{"compound": "Pd₂RhTe₆", "space_group": "P3̄1m", "method": "r2SCAN+rVV10", "average Bader volume of Pd [Å3]": 18.3, "average Bader volume of Rh [Å3]": 17.7, "average Bader volume of Te [Å3]": 27.4}